crystal, space group, method, calculated gap between filled and empty levels [eV]
Ga3Al2As2Sb3, Cm, GGA-PBE, 0.000